DFT results

| formula | space group | functional | formation energy [eV/atom] |
|---|---|---|---|
| Hg1 Pb2 Se2 Sn1 Te2 | P2/m, no. 10 | DFT (r2SCAN) | -0.4 |